At the r2SCAN level, tetragonal Mg$_2$LaBa (space group P4/mmm, no. 123) shows a bulk modulus B$_0$ of 23 GPa.
According to r2SCAN+rVV10, Y5GeBi4 (space group I4/m) has a bulk modulus B$_0$ of 62 GPa.
According to r2SCAN, rhombohedral PdCa$_4$O$_6$ (space group R-3c, no. 167) has a bulk modulus B$_0$ of 120 GPa.
According to r2SCAN+rVV10, tetragonal ordered MgTe$_{0.8}$S$_{0.2}$ (space group I-4m2, no. 119) has a bulk modulus B$_0$ of 42 GPa.
According to r2SCAN, tetragonal PdRh$_6$V (space group P4/mmm, no. 123) has a bulk modulus B$_0$ of 263 GPa.
At the r2SCAN level, monoclinic Sn$_2$Ru$_2$Y$_2$C (space group C2/m, no. 12) shows a bulk modulus B$_0$ of 104 GPa.
At the r2SCAN+U level, orthorhombic VSb$_2$O$_5$ (space group Pnma, no. 62) shows a bulk modulus B$_0$ of 27 GPa.
According to r2SCAN+rVV10, orthorhombic C$_6$H$_{10}$O (space group P2$_1$2$_1$2$_1$, no. 19) has a bulk modulus B$_0$ of 11 GPa.
According to r2SCAN+rVV10, Sr3As4 (space group Fdd2) has a bulk modulus B$_0$ of 43 GPa.
At the r2SCAN level, hexagonal AuSrP (space group P6$_3$/mmc, no. 194) shows a bulk modulus B$_0$ of 71 GPa.
At the r2SCAN+rVV10 level, monoclinic Bi$_2$Sr$_4$O (space group P2$_1$/m, no. 11) shows a bulk modulus B$_0$ of 28 GPa.
At the r2SCAN level, tetragonal Ta$_3$Ca$_2$Na$_2$O$_{10}$ (space group I4/mmm, no. 139) shows a bulk modulus B$_0$ of 132 GPa.